| Formula | Case | Functional | Remark | Result |
|---|---|---|---|---|
| N_O near the a-HfO2/a-InGaZn4O7 interface | 0.2 Å into the amorphous InGaZn4O7 from interface 2, at a site bonded to 2 Hf + 1 Zn | TASK | one site in one model; a metastable level in HSE06; the same calculation in HSE06 missed its lab check | transition level above valence band of amorphous InGaZn4O7 (+2/+1) 1.22 eV |
| Zn on Al's site near the interface of amorphous Al2O3 on amorphous InGaZn4O7 | 5.1 Å into the amorphous Al2O3 from interface 2, at a site bonded to 5 O | HSE06 | one site in one model; includes a wider rearrangement of the stack; involves a charge at which the stack's own anions bond to each other; not converged with the cell's size; this method missed its lab check | transition level above valence band of amorphous InGaZn4O7 (+1/-1) 1.63 eV; transition level below conduction band of amorphous InGaZn4O7 (+1/-1) 0.84 eV; transition level above valence band of amorphous Al2O3 (+1/-1) 1.44 eV; transition level below conduction band of amorphous Al2O3 (+1/-1) 3.99 eV |